First-principles data

Calculations on triclinic C10H6Cl2AuI4N2 in #2 with r2SCAN meta-GGA (remark: doubtful: the average over energy may be far from the value at the Fermi level itself, and can even change the other way) yield a DOS within ~0.4 eV of EF of 0.112 states/eV per atom. With r2SCAN meta-GGA, we obtain for trigonal TaNb6WC4 in #156 (at 8 GPa) a DOS within ~0.4 eV of EF of 0.380 states/eV per atom.